Calculated properties

At the PBEsol level, the point defect V$_{\mathrm{Li}}^{×}$ in tetragonal LiZn (P4/mmm, tetragonal) (32-atom cell, Zn-rich) shows a defect formation energy of 0.72 eV.

According to LDA, the (010) facet of orthorhombic PdSn (Pnma, orthorhombic) (6.0 Å film) (remark: doubtful: it includes the strain energy of another functional's geometry) has a surface energy σ of 1.36 J/m^2.